Computed values

When the band of the O-H stretch of hydrogen-bonded OH bonded to Ga and In (one mode per cell) at the reacting site before the step O-GaMe2* + H2O → O-GaMe(OH)* + CH4 (earlier: GaMe3 binds at O-H and loses Me as CH4) on a-InGaZnO4 (6.9 OH/nm²) (cell area 1.2 nm²) is calculated with r2SCAN+rVV10 (remark: such values missed their lab check in r2SCAN+rVV10; one small patch, and a learned potential made the glass; rough for a hydrogen-bonded group), the anharmonic frequency (Morse estimate) is 3136 cm^-1. We ran r2SCAN+rVV10 on the band of the N-H stretch of weakly hydrogen-bonded NH bonded to three Ga (one mode per cell) at the reacting site after the step N-H* + SiMe3(NMe2) → N-SiMe3* + HNMe2 on (10-10) face of GaN whose topmost Ga atoms each carry one NH2 and whose topmost N atoms each carry one H (cell area 1.0 nm²) (remark: the product may have lower forms; rough for a hydrogen-bonded group) and found that its anharmonic frequency (Morse estimate) is 3234 cm^-1. When the band of the symmetric N-H stretch of hydrogen-bonded NH2 bonded to Si (one mode per cell) at the reacting site before the step N-H* + Hf(NMe2)4 → N-Hf(NMe2)3* + HNMe2 on amorphous Si3N4 with 4.3 NH2/nm² and 4.3 NH/nm² (cell area 1.2 nm²) is calculated with r2SCAN+rVV10 (remark: such values missed their lab check in r2SCAN+rVV10; one small patch, and a learned potential made the glass; rough for a hydrogen-bonded group), the anharmonic frequency (Morse estimate) is 3354 cm^-1. When the band of the O-H stretch of hydrogen-bonded OH bonded to Si (the lower in wavenumber of 2 such; one mode per cell) at the reacting site after the step Hf-O-H* + GaMe3 → Hf-O-GaMe2* + CH4 (earlier: HfCl4 binds at O-H and loses Cl as HCl, then H2O replaces the grafted group's Cl with OH, releasing HCl (three times)) on α-cristobalite SiO2(101) with 4.9 single silanols per nm² (1.6 nm² cell) is calculated with r2SCAN+rVV10 (remark: such values missed their lab check in r2SCAN+rVV10; the product may have lower forms; rough for a hydrogen-bonded group), the anharmonic frequency (Morse estimate) is 2713 cm^-1.